Simulation summary

AM05 gives the (100) surface of LaAuZn2Ge [I4mm] (6.3 Å film) a density of states within about 0.2 eV of the Fermi level of 0.520 states/eV per atom.
DFT-PBEsol predicts that the (010) orthorhombic Ti$_6$WIr$_5$ surface [Cmmm, orthorhombic] (6.4 Å thick film) has a density of states within about 0.2 eV of the Fermi level of 0.846 states/eV per atom.